gaseous Cr(C2H4)(CO)4⁻, doublet, anion of: tetracarbonyl(ethylene)chromium by ωB97X-D3(BJ) -> shortest Cr–C bond length (central atom to ligand) 1.816 angstrom, largest Cr–C separation between centre and ligand 2.201 angstrom, θ_min(C–Cr–C) 90 degrees, largest angle subtended at Cr by two C atoms 172 degrees, smallest C-Cr-C2H4 angle 89 degrees, largest C-Cr-C2H4 angle 166 degrees